First-principles data

1. amorphous phase of InGaZnO4 (3 K/ps quench), Ga atom (bonded to 4 O; 2.72 Å from the defect) at interstitial H (charge -1; as H on metal; nearest metals In at 1.8 Å, Ga at 2.7 Å, Zn at 2.9 Å, Ga at 2.9 Å and In at 2.9 Å): LAK on r2SCAN geometries (remark: such values missed their lab check; a learned potential made the glass; usually not the lowest form at this charge; includes a lasting rearrangement of the glass) quadrupole coupling C_Q of ⁷¹Ga 31.5 MHz